DFT results

At the CCSD(T)//ωB97X-D3(BJ) level, the gas-phase dissociative electron attachment e⁻ + ZnMe(SiH3) → ZnMe⁻ + SiH3 (remark: not checked against measurements) shows a thermochemical threshold energy at 0 K of 2.17 eV.
At the B2GP-PLYP-D3(BJ)//ωB97X-D3(BJ) level, the dissociative attachment of a free electron to AuCl(CO) (gas phase, products Au(CO)⁻ and Cl) (remark: not checked against measurements) shows a thermochemical threshold energy at 0 K of 2.96 eV.
According to PBE0-D3(BJ)//ωB97X-D3(BJ), the gas-phase ion-pair dissociation e⁻ + MoO2 → MoO⁺ + O⁻ + e⁻ (remark: not checked against measurements; a ground state's spin is unsure) has a thermochemical threshold energy at 0 K of 12.42 eV.
According to PBE0-D3(BJ)//ωB97X-D3(BJ), electron-induced dipolar dissociation (DD) of an isolated YS molecule into Y⁺ and S⁻ (remark: not checked against measurements; a ground state's spin is unsure) has a thermochemical threshold energy at 0 K of 9.65 eV.
At the CCSD(T)//ωB97X-D3(BJ) level, the gas-phase dissociative ionization e⁻ + MnMe(CO) → Mn(CO)⁺ + CH3 + 2 e⁻ (remark: not checked against measurements; spin-contaminated; a structure keeps a stray imaginary mode) shows a thermochemical threshold energy at 0 K of 8.79 eV.
At the PBE0-D3(BJ)//ωB97X-D3(BJ) level, the gas-phase dissociative electron attachment e⁻ + TaF5(PMe3) → TaF4(PMe3) + F⁻ (remark: not checked against measurements) shows a thermochemical threshold energy at 0 K of 2.87 eV.
At the r2SCAN-D4//ωB97X-D3(BJ) level, e + GeF2Br2 → F + GeFBr2+ + 2e (dissociative ionization, gas phase) (remark: not checked against measurements) shows a thermochemical threshold energy at 0 K of 13.61 eV.
At the PBE0-D3(BJ)//ωB97X-D3(BJ) level, the gas-phase dissociative electron attachment e⁻ + BH3 → BH2⁻ + H (remark: not checked against measurements; a ground state's spin is unsure) shows a thermochemical threshold energy at 0 K of 3.91 eV.
At the PBE0-D3(BJ)//ωB97X-D3(BJ) level, the gas-phase dissociative electron attachment e⁻ + Nb(NMe2)2 → Nb(NMe2)⁻ + NMe2 (remark: not checked against measurements) shows a thermochemical threshold energy at 0 K of 3.07 eV.
According to r2SCAN-D4//ωB97X-D3(BJ), the gas-phase dissociative ionization e⁻ + WCpH → WH⁺ + Cp + 2 e⁻ (remark: not checked against measurements) has a thermochemical threshold energy at 0 K of 12.07 eV.
At the B2GP-PLYP-D3(BJ)//ωB97X-D3(BJ) level, the gas-phase dissociative ionization e⁻ + iPr-amd → CH3CHNC(CH3)NCH(CH3)2⁺ + CH3 + 2 e⁻ (parent molecule: the neutral radical of the N,N'-diisopropylacetamidinato ligand) (remark: not checked against measurements) shows a thermochemical threshold energy at 0 K of 8.91 eV.
According to r2SCAN-D4//ωB97X-D3(BJ), the gas-phase dissociative electron attachment e⁻ + InMe2(OSiH3) → InMe2 + SiH3O⁻ (remark: not checked against measurements) has a thermochemical threshold energy at 0 K of 1.01 eV.
At the r2SCAN-D4//ωB97X-D3(BJ) level, the gas-phase dissociative electron attachment e⁻ + Sn(tBu)(NMe2)2 → Sn(tBu)(NMe2)⁻ + NMe2 (remark: not checked against measurements) shows a thermochemical threshold energy at 0 K of 0.43 eV.
At the B2GP-PLYP-D3(BJ)//ωB97X-D3(BJ) level, the gas-phase ion-pair formation e⁻ + Ta(NEt2)2 → Ta(NEt2)⁻ + NEt2⁺ (rearranged) + e⁻ (remark: not checked against measurements) shows a thermochemical threshold energy at 0 K of 9.12 eV.
According to CCSD(T)//ωB97X-D3(BJ), the reaction BOI(g) + e⁻ → I⁺(g) + BO⁻(g) + e⁻ (remark: not checked against measurements) has a thermochemical threshold energy at 0 K of 11.25 eV.
According to r2SCAN-D4//ωB97X-D3(BJ), the ionizing collision of an electron with a free BeO molecule yielding Be + O⁺ + 2e (remark: not checked against measurements) has a thermochemical threshold energy at 0 K of 18.41 eV.